First-principles data

B2AlN3 (I-4m2), (100) surface, 5.4 Å film by PBE0@PBE → electron affinity 2.80 eV
SnSiO<sub>4</sub> (100) (C2, No. 5), 9.9 Å thick by DFT-PBE → ionization energy 6.93 eV
TiSnS<sub>4</sub> (F222, No. 22) by DFT-PBE → lattice constant a 6.960 Å, lattice constant b 6.967 Å, lattice constant c 12.10 Å, density 3.338 g/cm³, mean distance to the nearest neighbour 2.447 Å, mean distance from Sn to its 6 nearest neighbours 2.542 Å
ZnO (F-43m) by DFT-PBE → lattice constant a 4.625 Å; vs measured: a = 4.463 Å (zinc blende)
GeSb<sub>2</sub>Se<sub>4</sub> (R3m, No. 160) by r²SCAN+rVV10 → electron effective mass 0.18 electron masses
Y<sub>6</sub>I<sub>5</sub>Cl, 2D sheet by DFT-PBEsol (remark: doubtful: the cell and its end members may not have kept one structure) → energy of mixing from YCl and YI as such sheets -0.117 meV/atom
ZrTi<sub>4</sub>N<sub>5</sub> (I4/m, No. 87) by DFT-PBEsol → formation energy -1.88 eV per atom
CdZn2O3 (P21), Ga substituting for Zn (site 2 of 2), 1 in 8 by DFT-r2SCAN → calculated widest gap near the Fermi level 0.540 eV, calculated gap between filled and empty levels 0.000 eV